At the PBEsol (partly with r2SCAN force constants) + T-matrix and Boltzmann transport level, a Zr(Ga) center in gallium(III) phosphide (q = +1, defect density 1×10²⁰ cm⁻³, without phonon-carrier scattering) (remark: the same calculation in r2SCAN missed its lab check on dopants that give free carriers; from a small supercell, whose images affect the defect strongly) shows a mean phonon-defect scattering rate at 0.5 THz (mass perturbation only) of 0.0011 ns⁻¹, a mean phonon-defect scattering rate at 1 THz (mass perturbation only) of 0.021 ns⁻¹, a mean phonon-defect scattering rate at 1.5 THz (mass perturbation only) of 0.16 ns⁻¹, a mean phonon-defect scattering rate at 2 THz (mass perturbation only) of 1.1 ns⁻¹ and a mean phonon-defect scattering rate at 3 THz (mass perturbation only) of 8.5 ns⁻¹.
According to LAK + Boltzmann transport with a constant relaxation time, Ti3Rh5 [Pbam] (r2SCAN structure, axes c < a < b) (remark: the same calculation in r2SCAN missed its lab check on Hall coefficients for a constant mean free path) has an initial slope dρ_H/dB of the ordinary Hall resistivity for B ∥ a at 295 K (negative if electron-like) of 4.68 ×10⁻¹⁰ m³/C, a normal Hall coefficient at 295 K (low field along b, negative for n-type conduction) of 1.85 ×10⁻¹⁰ m³/C, a low-field ordinary RH (295 K, H ∥ c) of 6.74 ×10⁻¹⁰ m³/C and a direction-averaged initial slope dρ_H/dB of the ordinary Hall resistivity at 295 K (negative if electron-like) of 4.43 ×10⁻¹⁰ m³/C.
According to r2SCAN+rVV10, tetragonal (P42/nmc) HfO2 with Y on 3.12% of the cation sites and Ta on 3.12% of the cation sites (stress-free, one quasi-random Hf30YTaO64 cell) has an effective coordination number of yttrium of 7.6, a mean bond distance of Y to its bonded neighbours of 2.295 angstrom, an effective coordination number of hafnium of 6.6, a mean bond distance of Hf to its bonded neighbours of 2.136 angstrom, an effective coordination number of tantalum of 4.9 and a mean bond distance of Ta to its bonded neighbours of 1.961 angstrom.
At the r²SCAN level, Sn on Zn's site in wurtzite ZnO [P63mc] shows a net atomic charge of Sn from Bader analysis, defect charge state +2 of 2.39 e.
According to r2SCAN+rVV10, the reaction [C4H9O3P]H* + HfCp(NMe2)3 → [C4H9O3P]Hf(C5H5)(NMe2)2* + HNMe2 (HfCp(NMe2)3 = (cyclopentadienyl)tris(dimethylamido)hafnium) at a full inhibitor layer of butylphosphonic acid (bound by BuPO3H2 → PC4H10O3* + ½ H2; 5.4 per nm²), less one molecule per cell, on clean (111) facet of Cu (1.48 nm² surface unit cell) (remark: not checked against measurements; from a constrained structure, not a true saddle; the reference layer relaxed to a lower form) has an energy of the transition state with respect to the separated reactants of 1.11 eV and an activation barrier relative to the adsorbed state of 1.70 eV.
According to r2SCAN+rVV10//rev-vdW-DF2, AlH(CH3)2* dissociation to AlH(CH3)* and CH3* on Al–Sc-terminated Al3Sc(111) with an adlayer of 16.4 Al atoms nm⁻² (1.16 nm² surface supercell) (remark: the same calculation in rev-vdW-DF2 missed its lab check on clean surfaces' barriers; the surface itself rearranges; an adsorbed state may be short-lived; counts from the reactant's rearranged layer) has a reverse activation energy relative to the separately adsorbed products of 0.16 eV.
According to HSE06 (partly with r2SCAN force constants) + T-matrix and Boltzmann transport, a Gd(Ga) center in gallium(III) arsenide (with 1 × 10²⁰ cm⁻³ of charge-neutral defects) (remark: the same calculation in r2SCAN missed its lab check; from a small supercell, whose images affect the defect strongly) has a κ_lat at room temperature with the defects modeled as pure mass disorder of 31.6 W m⁻¹ K⁻¹ and a κ_lat at room temperature with the defect modeled as a pure force-constant perturbation of 22.7 W m⁻¹ K⁻¹.
At the ωB97X-D3(BJ) level, the reactant complex of the gas-phase oxidative addition Ni(CO)3 + Si2H6 → Ni(SiH3)2(CO)3 (singlet) shows a relative entropy at 298 K and 1 bar (vs. separated reactants) of -144.9 J/(mol K), a length of the extra nickel-hydrogen bond connecting the two reaction partners of 1.62 angstrom, a Mayer bond order for the additional inter-reactant Ni-H bond of 0.31 and a sum of Hirshfeld charges on the atoms of the first reactant of 0.00 e.
At the a collision-limit estimate on PBE0-D3(BJ) level, the gas-phase reaction BMe2(NC4H8) → BMe2 + NC4H8 (NC4H8: pyrrolidino) (remark: not checked against measurements) shows a common logarithm of an upper bound on the high-pressure-limit rate constant in s⁻¹ at 200 °C of -34.6, a common logarithm of an upper bound on the high-pressure-limit rate constant in s⁻¹ at 300 °C of -25.0 and a common logarithm of an upper bound on the high-pressure-limit rate constant in s⁻¹ at 400 °C of -18.2.
At the ωB97M(2) with measured sublimation enthalpies and rev-vdW-DF2's formation energy of the solid level, the reaction Co(iPr-dad)2(g) + 2/3 Si3H8(g) → CoSi2(s) + 8/3 CH3CCH(g) + 2 CH3CN(g) + C2H4(g) + 2 HCN(g) + 22/3 H2(g) (iPr-dad: 1,4-diisopropyl-1,4-diazabutadiene) (remark: the same calculation in ωB97M-V missed its lab check) shows an enthalpy of reaction at 298 K of 8.39 eV.
According to a collision-limit estimate on ωB97M(2)//PBE0-D3(BJ), the gas-phase reaction SiMe2F2 → SiMe2F + F (remark: not checked against measurements) has a common logarithm of an upper bound on the high-pressure-limit rate constant in s⁻¹ at 200 °C of -57.1, a common logarithm of an upper bound on the high-pressure-limit rate constant in s⁻¹ at 300 °C of -44.1 and a common logarithm of an upper bound on the high-pressure-limit rate constant in s⁻¹ at 400 °C of -34.9.
According to ωB97M-V//r2SCAN+rVV10, the reaction N-H* + Hf(OiPr)4 → N-Hf(OiPr)3* + iPrOH (Hf(OiPr)4 = tetraisopropoxohafnium) at a full inhibitor layer of acetic acid (bound by AcOH + NH2* → C2H3O2* + NH3; 4.3 per nm²), less one molecule per cell, on amorphous Si3N4 with 4.3 NH2 and 4.3 NH per nm² (1.16 nm² cell) (remark: not checked against measurements; crowded by its periodic images; its edge-sharing tetrahedra may be unusually reactive; one patch of a glass that a learned potential made; the slab has a lower form) has an activation barrier relative to the adsorbed state of 1.05 eV.
At the r2SCAN+rVV10 level, Sn-doped m-ZrO2 (P21/c), 12.5 cat% Sn (unstressed, disorder represented by a single Zr28Sn4O64 quasirandom cell) (remark: not checked against measurements) shows a shortest pseudocubic lattice parameter of 5.127 angstrom, a bpc (apc ≤ bpc ≤ cpc) of 5.208 angstrom and a pseudocubic long-axis length of 5.310 angstrom.
At the TASK on r2SCAN geometries level, tungsten-doped SnO2 (space group P42/mnm) with 6.25% of the tin substituted (1.7×10²¹ dopant atoms/cm³) (without spin-orbit coupling, periodic arrangement of neutral dopant atoms, undoped bulk r2SCAN cell dimensions) (remark: not checked against measurements; dopant states pin the Fermi level, so the carrier count is an estimate) shows a computed majority-spin in-gap impurity band centroid above the valence band edge of 2.28 eV, a computed bottom of the majority-spin impurity band in the band gap, measured from the valence band maximum of 2.18 eV, a computed energy from the top of the valence band to the top of the majority-spin impurity band within the bandgap of 2.35 eV, an electron filling of the in-gap majority-spin dopant band of 100 %, a proportion of the impurity-induced majority-spin gap states residing on tungsten of 74 % and a degree of localisation of the majority-spin in-gap impurity band on the atoms neighbouring W of 8 %.
According to HSE06 on r2SCAN geometries, a Zn atom (bonded to 4 O; to 5 O without the defect; 2.11 Å from the defect) at an O vacancy holding two H (charge +2; as one H on metal and a hydroxyl; the missing O was bonded to 2 In and 2 Zn; nearest metals Zn at 1.8 Å, Zn at 2.3 Å, In at 2.5 Å, In at 2.6 Å and Zn at 2.8 Å) in amorphous In-Zn-O with In:Zn = 1:3 (remark: such values missed their lab check; a learned potential made the glass) has a ⁶⁷Zn quadrupole coupling constant (C_Q) of 36.4 MHz.
At the RPBE level, lithium tantalate [No. 161] (LiNbO3-type crystal, [2-1-10] shear loading on (0001), cell otherwise free to relax) shows a shear stress (true) at 1.4% applied shear strain of 0.92 GPa, a shear stress (true) at 3.5% applied shear strain of 2.26 GPa, a shear stress (true) at 7% applied shear strain of 4.06 GPa, a shear stress (true) at 8.8% applied shear strain of 4.62 GPa, a shear stress (true) at 10.5% applied shear strain of 4.77 GPa and a shear stress (true) at 11.4% applied shear strain of 4.69 GPa.
According to B3LYP-D4/C-PCM, the intermediate in the aqueous oxidation of the Si-Si bond of Si(OSiH3)3-SiH3 (a cluster model of silicon under its native oxide) by HO2⁻ (3 further explicit waters, etchant at 1 mol/L, multistep oxidation; at this point: adduct) has a silicon–silicon separation along the bond to the leaving group of 2.363 angstrom.
According to rev-vdW-DF2//r2SCAN+rVV10, the etch step (*O)SiF3 + HF(g) + NH3(g) → *OH + NH3(g) + SiF4(g) (HF breaking the last Si-O back bond, with NH3 as the proton's relay; once the site has reacted with 1 HF) on a-SiO2 with 4.1 F atoms/nm² (four-coordinate Si site, Si-F = 1.56/1.57/1.57 Å and Si-O = 1.61 Å in the initial state, 1.61 Å bond dissociates, 1.45 nm² periodic cell) (remark: r2SCAN+rVV10 missed its lab check on barriers; a barrierless path may exist; a higher saddle may lie on the way; one patch of a glass that a learned potential made; one site of one small amorphous model; the saddle covers only a later part of the step; the surface is metastable, as it has a lower form) has an energy of the transition state with respect to the infinitely separated reactants of -1.16 eV.
According to optB88-vdW//r2SCAN+rVV10, tricarbonyl(trimethylenemethane)ruthenium adsorbed on a full inhibitor layer of HCOOH (bound by HCOOH → CHO2* + ½ H2; 5.6 per nm²) on pristine (100) surface of TiN (1.78 nm² surface unit cell) (remark: not checked against measurements) has a molecular adsorption energy, E(surface + molecule) − E(surface) − E(molecule) of -0.66 eV.
At the harmonic transition-state theory on rev-vdW-DF2 level, the reaction CHCCH* → CHCC* + H* on N-terminated ε-TaN(10-11) (remark: this method missed its lab check on barriers) shows a log10 of the forward rate constant in s⁻¹ at 200 °C of 5.7, a log10 of the forward rate constant in s⁻¹ at 300 °C of 7.2, a log10 of the forward rate constant in s⁻¹ at 400 °C of 8.2 and a log10(k_rev/s⁻¹) at 300 °C, per site at unit coverages of 3.8.
At the r2SCAN+rVV10 level, the etch step (*Si)2(*SiH)GeH + H2O(g) → (*Si)2GeH(OH) + *SiH2 (H2O breaking the Ge-Si dimer bond) on Si0.5Ge0.5(100)-(2×1), with one H on each dimer atom (at a site where one Ge atom starts bonded to H at 1.54, Si at 2.40, Si at 2.41, Si at 2.44 Å, 1.22 nm² cell) (remark: not checked against measurements; one random arrangement of the alloy) shows an E_ads before reaction (negative = bound) of -0.26 eV and a reaction energy referenced to the separated reactants of -0.01 eV.
According to LAK on r2SCAN geometries, an O atom (neighbours Ga at 1.84 Å (which has 3 O), Zn at 1.91 Å (4 O), Zn at 1.92 Å (4 O); 3.19 Å from the defect) at an O vacancy (charge +1; the missing O was bonded to 1 In and 2 Ga; nearest metals Ga at 1.7 Å, In at 2.7 Å, Ga at 2.9 Å, Ga at 3.0 Å and Zn at 3.1 Å) in amorphous InGaZnO_x (In/Ga/Zn molar ratio 1/2/1) (remark: a learned potential made the glass; this form is never the stable one in HSE06) has a s-projected atomic spin population (PAW sphere) of 0.005 electrons and a p spin population ρp inside the atom's PAW sphere of 0.052 electrons.
At the HSE06 on r2SCAN geometries level, shear displacement of 1/3[-12-10] across the (10-10) slip plane in gallium(III) nitride [No. 186] (for the 1.84 Å interplanar gap, with 2×10²⁰ valence-band holes per cubic centimetre) (remark: not checked against measurements) shows an unstable stacking energy, atoms relaxed only perpendicular to the fault plane of 2587 mJ/m².
According to HSE06 on r2SCAN+rVV10 geometries, Al0.83Sc0.17N in the flat-layer P6_3/mmc-type hexagonal structure (planarity imposed), 4.17% of cation sites occupied by Lu (unstressed, disorder represented by a single Al38Sc8Lu2N48 quasirandom cell) (remark: this method missed its lab check) has a computed bandgap energy (counting any defect levels) of 3.35 eV.
According to r2SCAN+rVV10, polar o-ZrO2 with 6.25% of the cations replaced by Ge (film orientation (001), biaxial strain +2%, alloy model: one Zr30Ge2O64 SQS, domain state: single, tensor axes: 1 = long axis, 3 = P direction from the fluorite reference) (remark: not checked against measurements) has an elastic stiffness constant C11 of 207 GPa, an elastic stiffness constant C22 of 347 GPa, an elastic stiffness constant C33 of 344 GPa, an elastic stiffness constant C23 of 120 GPa, an elastic stiffness constant C13 of 65 GPa and an elastic stiffness constant C12 of 67 GPa.
According to rev-vdW-DF2, an ordered monolayer of the phosphonic acid C8H19O3P (R-PO(OH)2 → RPO3* + H2, R = octyl) on clean Mo(110) single-crystal surface (remark: not checked against measurements; a small difference, which magnifies errors) has an energy change per molecule added on taking the packing density from 3.58 to 4.09 per nm² (negative if energy is released) of -3.3 eV and an energy change per molecule added on taking the packing density from 4.09 to 4.77 per nm² (negative if energy is released) of -3.3 eV.
At the CCSD(T)//ωB97X-D3(BJ) level, gaseous AlH2F (name: fluorodihydridoaluminium) (remark: not checked against measurements) shows an AEA of 0.33 eV and a VDE (anion) of 1.11 eV.
At the r²SCAN level, surface V_Rh on RhAl(110) (CsCl prototype, Al/Rh termination) (unreconstructed surface) (remark: not checked against measurements) shows an effective formation energy at 300 °C relative to the stoichiometric bulk crystal of 0.98 eV.
At the rev-vdW-DF2 level, an interstitial B atom beneath the Pt(111) surface (2.1 B atoms/nm², lowest-energy site 2.15–4.3 Å below the surface) shows a B vibrational frequency (lowest of three modes, frozen lattice) of 558 1/cm, a frequency ν of the second stiffest of the three localized B modes with the host held fixed of 560 1/cm and a highest of the three vibrational frequencies of B (host atoms fixed) of 592 1/cm.
According to r2SCAN on r2SCAN+rVV10 geometries, one H2O molecule in a-ZrO2 (energetically preferred site in one glass model, centered 2.34 Å from the nearest atom of the unperturbed network, closest approach H–O at 1.57 Å) (remark: not checked against measurements; a learned potential made the glass; for the intact gas, which may also react with the glass) has a solution energy E_sol (gas-phase reference, negative = bound) of -0.69 eV.
According to r2SCAN+rVV10//rev-vdW-DF2, cyclo[CH(SiCl3)CHCHCHCH]* -> (Cp)* + SiCl3* on Si-terminated NbSi2(10-12) (remark: not checked against measurements) has a reaction energy relative to isolated adsorbed species, without coadsorbate interactions of -0.10 eV.
According to ωB97M-V//ωB97X-D3(BJ), the MoO2(C2H5)F···Al(C2H5)2F product complex formed by gas-phase ligand exchange between MoO2F2 and Al(C2H5)3 (in the singlet electronic state) (remark: not checked against measurements) has a ΔH(298 K) relative to separated reactants of -207.4 kJ mol⁻¹.